Calculated properties

Q: What does r²SCAN give for Ta5Si3 on Si(111), with segregated S?
A: The interface energy is 1.17 J/m².